First-principles data

With DFT-PBEsol, we obtain for La2Sn2O7 (Fd-3m) (-4.5% biaxial strain in the (001) plane) a harmonic mean of the directional hole effective masses of 0.952 mₑ, a strain energy per atom of 53.69 meV per atom and a mean biaxial stress (tension positive) of -14.01 GPa.
With PBEsol+D3, we obtain for Ga3AlN4 (Pm) (at 15 GPa) a harmonic mean of the directional hole effective masses of 0.541 mₑ.